Computed values

Within optB88-vdW//rev-vdW-DF2, CH3OH adsorbed on Mo(110) with a precoverage of 1.7 C6H6 nm⁻² (1.75 nm² cell) (remark: the same calculation in rev-vdW-DF2 missed its lab check on clean surfaces; the clean surface's cell may differ in width) is found to have a change in adsorption energy from the clean surface (positive if weaker) of 0.08 eV. Ru(CO)5 adsorbed on Ru(0001) with a precoverage of 3.8 CO nm⁻² (1.59 nm² cell) was studied in optB88-vdW//rev-vdW-DF2 (remark: the same calculation in rev-vdW-DF2 missed its lab check on clean surfaces; a ligand is bound by another atom than usual; it may split as it lands; an adsorbed state may be short-lived), where its change in adsorption energy from the clean surface (positive if weaker) equals 0.37 eV.